HfAu₃ in #139; DFT-r2SCAN; states at the Fermi level 0.43 per eV per atom
La₄MgPd in #216; DFT-r2SCAN; states at the Fermi level 1.01 per eV per atom
ScRuCuIn in Pmmm; DFT-r2SCAN; states at the Fermi level 0.53 per eV per atom
Ni₃Sb(PO₄)₄ in #6; r²SCAN+U; states at the Fermi level 0.074 per eV per atom
Y₂Nb₄Ga₃C₃ in #15; DFT-r2SCAN; states at the Fermi level 0.44 per eV per atom
YZrSb in #129; r²SCAN+rVV10; states at the Fermi level 0.69 per eV per atom
Pd₅Cu₆Au in #65; DFT-r2SCAN; states at the Fermi level 0.23 per eV per atom
CaRhPd₂In₄ in #166; DFT-r2SCAN; states at the Fermi level 0.42 per eV per atom
LaRh3Si2 in Imma; DFT-r2SCAN; states at the Fermi level 0.16 per eV per atom
NbVW2 in Immm; DFT-r2SCAN; states at the Fermi level 0.79 per eV per atom
UAl in #51; DFT-r2SCAN; states at the Fermi level 1.14 per eV per atom
BaPt2O4 in I41/a; DFT-r2SCAN; states at the Fermi level 0.48 per eV per atom